Compound & Symmetry & Case & Method & Remark & Result \\
\hline
K (elemental potassium) & Im-3m & - & DFT (PBEsol) & - & D(E) averaged from about 0.2 eV below to about 0.2 eV above EF 0.738 states/eV per atom; average Fermi velocity 8.365 10⁵ m/s \\
Re1 S1 Se1 & P-3m1 & 2D form, 1-layer slab & DFT (PBEsol) & - & D(E) averaged from about 0.2 eV below to about 0.2 eV above EF 0.535 states/eV per atom \\
AlSb & I-4m2 & (100) surface, 10.9 Å film & DFT (PBEsol) & - & D(E) averaged from about 0.2 eV below to about 0.2 eV above EF 0.483 states/eV per atom \\
LiGaGe & P63mc & (11-20) surface, 6.3 Å film & DFT (PBEsol) & doubtful & D(E) averaged from about 0.2 eV below to about 0.2 eV above EF 0.227 states/eV per atom \\